| formula | space group | system | method | IP [eV] |
|---|---|---|---|---|
| MgCd4S5 | I-4 | (210) surface | DFT (r2SCAN) | 6.33 |
| PS2 | P21 | (10-1) surface | r2SCAN+rVV10 | 5.75 |